Calculated properties

Crystal & Symmetry & Functional & Heat of formation [eV per atom] & measured \\
\hline
1T-TiTe2 & P-3m1 & r²SCAN+rVV10, corrected for spin-orbit coupling & -0.83 & formation enthalpy = -50.9 kcal/mol \\